{"compound": "α-cristobalite SiO2(101) with 4.9 single silanols per nm²", "system": "MoCl5 adsorbed, 1.63 nm² cell, gas at 10 Pa", "method": "transition-state theory on rev-vdW-DF2//r²SCAN+rVV10", "remark": "not checked against measurements; includes a surface proton's move", "log10 of the equilibrium fractional coverage by the intact molecule, ignoring reactions (250 °C)": -6.5}